Within DFT (r2SCAN), Pd3Ga7 in Im-3m is found to have a superconducting temperature at other mu star (0.10) of 0.39 K and a superconducting temperature at other mu star (0.16) of 0.00 K.
Within DFT (r2SCAN), Ga2O6Ti7 in C2/m is found to have a superconducting temperature at other mu star (0.10) of 0.79 K and a superconducting temperature at other mu star (0.16) of 0.00 K.
RhSiZr in Pnma was studied in DFT (r2SCAN), where its superconducting temperature at other mu star (0.10) equals 4.1 K and its superconducting temperature at other mu star (0.16) equals 1.7 K.
Rh2Si in Pnma was studied in DFT (r2SCAN), where its superconducting temperature at other mu star (0.10) equals 2.0 K and its superconducting temperature at other mu star (0.16) equals 0.57 K.
Within DFT (r2SCAN), MgPt5As in P4/mmm is found to have a superconducting temperature at other mu star (0.10) of 0.00 K and a superconducting temperature at other mu star (0.16) of 0.00 K.
Within DFT (r2SCAN), AsPSn2Sr2 in P4mm is found to have a superconducting temperature at other mu star (0.10) of 2.4 K and a superconducting temperature at other mu star (0.16) of 1.1 K.
Within DFT (r2SCAN), Sc4Bi3Te in Cmmm is found to have a superconducting temperature at other mu star (0.10) of 0.00 K and a superconducting temperature at other mu star (0.16) of 0.00 K.
Within PBEsol + spin-orbit coupling, Bi2Tl in P6/mmm is found to have a superconducting temperature at other mu star (0.10) of 6.2 K and a superconducting temperature at other mu star (0.16) of 4.8 K.